According to r2SCAN meta-GGA, MoNiAg₂Al₆ in Amm2, no. 38 has a longest Ni bond length in the first coordination shell of 2.854 Å.

According to PET-MAD-S 1.6 (machine-learned potential), Fr2ZnCdAs2 in P-6m2 (+1.5% biaxial strain in the (0001) plane, other dimensions held) has an elastic strain energy of 4.334 meV/atom and an average in-plane stress (tensile positive) of 1.289 GPa.

According to HSE06 hybrid DFT, CuGaSi₂O₆ in R3, no. 146 (at 10 GPa) (remark: doubtful) has a harmonic mean of the directional hole effective masses of 4.056 m_0.

At the DFT (PBEsol) level, NaCd₂InS₄ in I4̄2m, no. 121 shows a frequency of the lowest Γ-point optical mode (negative values denote imaginary frequencies) of 61.04 cm-1.

At the DFT-LDA level, La2TiN2Te2 in I4/mmm (on the lattice of La2TiN2Se2) shows a density of states N(E) averaged over approximately EF ± 0.2 eV of 0.081 states/eV per atom.

At the DFT-LDA level, TiBrI2 in Ama2 (+2% uniaxial strain along [010]) shows a calculated band gap of 0.0 eV.

At the r2SCAN+rVV10 level, InMnOSe in P4/nmm, no. 129 (remark: doubtful: it includes the strain energy of another functional's geometry) shows an E_f of -0.9 eV atom⁻¹.

At the r2SCAN meta-GGA level, MoCr₈ in I4/mmm, no. 139 shows an E_f of 0.3 eV atom⁻¹.

At the r2SCAN meta-GGA level, ScAg₅As in P4/mmm, no. 123 shows a V/N of 19 Å³/atom.

At the PBEsol+SOC level, IrRh₄ in I4/m, no. 87 shows a density of states N(E) averaged over approximately EF ± 0.2 eV of 1.260 states/eV per atom.

According to r2SCAN meta-GGA, CrIr₂Te₄ in C2/m, no. 12 has a magnetic moment of 0.6 Bohr magnetons per atom.

According to MACE-MPA-0 (machine-learned potential), IrAlO₄ in I4₁md, no. 109 has a frequency of the lowest Γ-point optical mode (negative values denote imaginary frequencies) of 137.4 cm-1.

According to DFT-LDA, Cr₃Pt₄Cu in P4/mmm, no. 123 (remark: not the ground state) has a density of states N(E) averaged over approximately EF ± 0.2 eV of 1.058 states/eV per atom and a spin polarisation of the electronic states near the Fermi level of 13.35 %.

According to r2SCAN+D3(BJ), C₁₈H₁₀S₄ in P1̄, no. 2 (at 8 GPa) has a calculated minimum direct band gap of 0.684 eV.

Experiment gives unstrained MnCo2Si (Fm-3m) a saturation moment per atom of 1.24 μB (bulk). At the PBEsol+SOC level, MnCo₂Si in Fm3̄m, no. 225 (using the MnRh₂Si cell parameters) shows a magnetic moment of 1.3 Bohr magnetons per atom.

According to HSE06+D3, C₄H₁₆B₅NO₁₁ in P1, no. 1 ((001) biaxial strain, ε∥ = +1.5%, ε⊥ = 0) has a calculated minimum direct band gap of 7.214 eV.

According to DFT (PBEsol), Pb₂TiSiO₆ in P4/mmm, no. 123 has a V/N of 11 Å³/atom.

At the DFT (PBEsol) level, rutile SnO₂ (biaxially strained by -1.5% in the (100) plane) shows a harmonic mean of the directional hole effective masses of 1.662 m_0, an elastic strain energy of 4.588 meV/atom and an average in-plane stress (tensile positive) of -3.838 GPa.

At the HSE06+D3 level, HfOI2 in R3m shows a calculated band gap of 1.9 eV.

At the PET-OMat-S (machine-learned potential) level, TaAs₂ in C2/m, no. 12 shows a V/N of 18 Å³/atom.

At the r2SCAN meta-GGA level, Cd₅Zn₂Se₃Te₄ in R3m, no. 160 (sheared by +2.25% between the [11̄00] and [112̄0] axes) shows an elastic strain energy of 0.944 meV/atom and a shear stress of 0.440 GPa.

According to SevenNet-0 (machine-learned potential), Pb₂SnMgTe₄ in R3̄m, no. 166 has a frequency of the lowest Γ-point optical mode (negative values denote imaginary frequencies) of 35.68 cm-1.

According to DFT-LDA, Co₂LiSi in Fm3̄m, no. 225 (using the Co₂FeSi cell parameters) has a magnetic moment of 0.0 Bohr magnetons per atom.

According to HSE06 hybrid DFT, Y₃Tl in Pm3̄m, no. 221 has a density of states N(E) averaged over approximately EF ± 0.2 eV of 1.333 states/eV per atom and an average Fermi velocity of 2.615 10⁵ m/s.

According to PBEsol+SOC, EuAuBi in P6₃/mmc, no. 194 (using the EuCuBi cell parameters) (remark: doubtful: the average over energy may be far from the value at the Fermi level itself, and can even change the other way) has a density of states N(E) averaged over approximately EF ± 0.2 eV of 1.425 states/eV per atom.

At the DFT (PBEsol) level, CoFe₃PdNi₃ in Imm2, no. 44 shows a density of states N(E) averaged over approximately EF ± 0.2 eV of 0.651 states/eV per atom, a spin polarisation of the electronic states near the Fermi level of -53.71 % and a highest spin moment of any atom of 2.757 Bohr magnetons.

According to BLYP, Na₂LaYS₄ in P2/m, no. 10 (remark: doubtful: it includes the strain energy of another functional's geometry) has an E_f of -2.1 eV atom⁻¹.

At the r2SCAN meta-GGA level, ordered Pt₃In₀.₅Al₀.₅ in P4/mmm, no. 123 shows a V/N of 15 Å³/atom.

According to DFT (PBEsol), Sc2Ge3 in Immm has a V/N of 18 Å³/atom.

At the DFT-LDA level, PtNb₂Te₆ in C2/m, no. 12 (remark: doubtful: the k-mesh, or the interpolation on it, may be too coarse) shows a density of states N(E) averaged over approximately EF ± 0.2 eV of 0.545 states/eV per atom.

According to PET-MAD-S 1.6 (machine-learned potential), Li₅HCl₄ in I4/mmm, no. 139 has a frequency of the lowest Γ-point optical mode (negative values denote imaginary frequencies) of -230.0 cm-1.

At the SevenNet-l3i5+D3(BJ) (machine-learned potential) level, NaScTi2O6 in R3 shows a frequency of the lowest Γ-point optical mode (negative values denote imaginary frequencies) of 174.7 cm-1.